{"formula": "Sc3ZrSb2", "sg": "I4/mmm", "xc": "DFT-PBEsol", "ΔEf [eV atom⁻¹]": -0.8}
{"formula": "TbPo", "sg": "P-6m2, hexagonal", "xc": "DFT-r2SCAN", "theoretical density [g/cm3]": 9.58, "DOS at the Fermi level [per eV per atom]": 0.305}